First-principles data

intermediate that forms as the H2F3⁻ ion splits the Si–N bond of an aqueous Si(CH3)(OH)2-NHSiH3 cluster used to model SiCN, 3 further explicit waters, etchant at 1 mol/L, associative path; at this point: adduct
functional: ωB97M-V/SMD//B3LYP-D4
Si-N Wiberg bond order (bond to the leaving group): 0.36
intrinsic atomic orbital partial charge on the central silicon atom: 1.80 e
IAO charge on the leaving N: -0.95 e
Wiberg bond order of the new Si–F bond: 0.50

fourth transition state in the aqueous cleavage of the Si-N bond of Si(OSiH3)(NH2)2-NHSiH3 (a cluster model of silicon oxynitride) by H2F3⁻, 3 further explicit waters, etchant at 1 mol/L, associative path; at this point: H transfer
functional: ωB97M-V/SMD//B3LYP-D4
Si-N Wiberg bond order (bond to the leaving group): 0.53
intrinsic atomic orbital partial charge on the central silicon atom: 1.84 e
IAO charge on the leaving N: -1.02 e

the third intermediate in the aqueous cleavage of the Si-N bond of Si(NH2)F2-N(SiH3)2 (a cluster model of silicon nitride) by H2F3⁻, 3 further explicit waters, etchant at 1 mol/L, associative path; at this point: adduct
functional: ωB97M-V/SMD//B3LYP-D4
Si-N Wiberg bond order (bond to the leaving group): 0.60
intrinsic atomic orbital partial charge on the central silicon atom: 1.91 e
IAO charge on the leaving N: -1.33 e

second intermediate in the aqueous cleavage of the Si-N bond of Si(NHSiH3)2(NH2)-NH2 (a cluster model of silicon nitride) by F⁻ with NH4⁺, 3 further explicit waters, etchant at 1 mol/L, its parts already together, associative path; at this point: adduct
functional: ωB97M-V/SMD//B3LYP-D4
Si-N Wiberg bond order (bond to the leaving group): 0.43
intrinsic atomic orbital partial charge on the central silicon atom: 1.76 e
IAO charge on the leaving N: -0.77 e
Wiberg bond order of the new Si–F bond: 0.45

intermediate, Si-N cleavage in Si(OH)3-NHSiH3 by HF (aq), SiN_x cluster model, 4 further explicit waters, etchant at 1 mol/L, associative path; at this point: adduct
functional: ωB97M-V/SMD//B3LYP-D4
Si-N Wiberg bond order (bond to the leaving group): 0.41
intrinsic atomic orbital partial charge on the central silicon atom: 1.90 e
IAO charge on the leaving N: -0.95 e
Wiberg bond order of the new Si–F bond: 0.52

first transition structure in the reaction where H3PO4 cleaves the Si–N bond of SiF3–NHSiH3 (a molecular model of silicon nitride) in water, 2 further explicit waters, etchant at 1 mol/L, associative path; at this point: Si-O forms
functional: ωB97M-V/SMD//B3LYP-D4
Si-N Wiberg bond order (bond to the leaving group): 0.86
intrinsic atomic orbital partial charge on the central silicon atom: 2.05 e
IAO charge on the leaving N: -1.21 e
Si-O WBO (bond being formed): 0.10

the second transition state in the aqueous cleavage of the Si-N bond of SiF3-NHCH3 (a cluster model of SiCN) by acid hydrolysis with H3O⁺, 3 further explicit waters, etchant at 1 mol/L, associative path; at this point: H transfer
functional: ωB97M-V/SMD//B3LYP-D4
Si-N Wiberg bond order (bond to the leaving group): 0.48
intrinsic atomic orbital partial charge on the central silicon atom: 2.04 e
IAO charge on the leaving N: -0.62 e

third intermediate in the aqueous cleavage of the Si-N bond of SiF3-N(SiH3)2 (a cluster model of silicon nitride) by F⁻, 4 further explicit waters, etchant at 1 mol/L, associative path; at this point: adduct
functional: ωB97M-V/SMD//B3LYP-D4
Si-N Wiberg bond order (bond to the leaving group): 0.38
intrinsic atomic orbital partial charge on the central silicon atom: 1.95 e
IAO charge on the leaving N: -1.10 e
Wiberg bond order of the new Si–O bond: 0.58

the first transition state in the aqueous cleavage of the Si-N bond of Si(NH2)3-NH2 (a cluster model of silicon nitride) by water, 2 further explicit waters, in pure water, associative path; at this point: Si-O forms
functional: ωB97M-V/SMD//B3LYP-D4
Si-N Wiberg bond order (bond to the leaving group): 0.51
intrinsic atomic orbital partial charge on the central silicon atom: 1.74 e
IAO charge on the leaving N: -0.78 e
Si-O WBO (bond being formed): 0.14

the first transition state in the aqueous cleavage of the Si-N bond of Si(OH)3-NHSiH3 (a cluster model of silicon nitride) by F⁻, 4 further explicit waters, etchant at 1 mol/L, associative path; at this point: Si-F forms
functional: ωB97M-V/SMD//B3LYP-D4
Si-N Wiberg bond order (bond to the leaving group): 0.77
intrinsic atomic orbital partial charge on the central silicon atom: 1.85 e
IAO charge on the leaving N: -1.19 e
Si-F WBO (bond being formed): 0.22

first intermediate in the aqueous cleavage of the Si-N bond of Si(NHSiH3)2(NH2)-NH2 (a cluster model of silicon nitride) by two HF, 3 further explicit waters, etchant at 1 mol/L, its parts already together, associative path; at this point: adduct
functional: ωB97M-V/SMD//B3LYP-D4
Si-N Wiberg bond order (bond to the leaving group): 0.42
intrinsic atomic orbital partial charge on the central silicon atom: 1.76 e
IAO charge on the leaving N: -0.76 e
Wiberg bond order of the new Si–F bond: 0.46

first transition structure in the reaction where HF cleaves the Si–N bond of Si(OH)3–NHSiH3 (a molecular model of silicon nitride) in water, no further explicit waters, etchant at 1 mol/L, associative path; at this point: Si-F forms and H transfer
functional: ωB97M-V/SMD//B3LYP-D4
Si-N Wiberg bond order (bond to the leaving group): 0.53
intrinsic atomic orbital partial charge on the central silicon atom: 1.93 e
IAO charge on the leaving N: -0.97 e
Si-F WBO (bond being formed): 0.13

fifth transition state in the aqueous cleavage of the Si-N bond of SiF3-NHSi(OH)3 (a cluster model of silicon nitride) by water (helped by H3PO4), 3 further explicit waters, etchant at 1 mol/L, associative path; at this point: 2 H transfers
functional: ωB97M-V/SMD//B3LYP-D4
Si-N Wiberg bond order (bond to the leaving group): 0.43
intrinsic atomic orbital partial charge on the central silicon atom: 1.95 e
IAO charge on the leaving N: -0.97 e

the third intermediate in the aqueous cleavage of the Si-N bond of SiF3-N(SiH3)2 (a cluster model of silicon nitride) by HF2⁻, 2 further explicit waters, etchant at 1 mol/L, associative path; at this point: adduct
functional: ωB97M-V/SMD//B3LYP-D4
Si-N Wiberg bond order (bond to the leaving group): 0.40
intrinsic atomic orbital partial charge on the central silicon atom: 1.98 e
IAO charge on the leaving N: -1.10 e

transition state of the first step of aqueous silicon–nitrogen bond cleavage by HF2⁻ in the silicon nitride model compound SiF3–N(SiH3)2, 2 further explicit waters, etchant at 1 mol/L, associative path; at this point: Si-F forms and H transfer
functional: ωB97M-V/SMD//B3LYP-D4
Si-N Wiberg bond order (bond to the leaving group): 0.81
intrinsic atomic orbital partial charge on the central silicon atom: 2.04 e
IAO charge on the leaving N: -1.35 e
Si-F WBO (bond being formed): 0.12

intermediate 1 in the scission of the Si-N bond of SiCN (cluster model SiF3-NHSi(CH3)3) by H3PO4 in an aqueous medium, 3 further explicit waters, etchant at 1 mol/L, associative path; at this point: adduct
functional: ωB97M-V/SMD//B3LYP-D4
Si-N Wiberg bond order (bond to the leaving group): 0.83
intrinsic atomic orbital partial charge on the central silicon atom: 1.96 e
IAO charge on the leaving N: -1.18 e
Wiberg bond order of the new Si–O bond: 0.45